| crystal | space group | theory | result |
|---|---|---|---|
| Nb₃VS₁₀ | Pm | HSE06+D3 | mean distance from Nb to its 5 nearest neighbours 2.375 Å |
| KNaNb₂S₆ | Cm | PBEsol | mean distance from Nb to its 5 nearest neighbours 2.367 Å |
| Ta₂NbVS₁₀ | Pm | HSE06+D3 | mean distance from Nb to its 5 nearest neighbours 2.379 Å; mean distance from Ta to its 5 nearest neighbours 2.372 Å |
| CaTa2NbO8 | Cm | r²SCAN | mean distance from Nb to its 5 nearest neighbours 2.033 Å; mean distance from Ta to its 5 nearest neighbours 1.973 Å |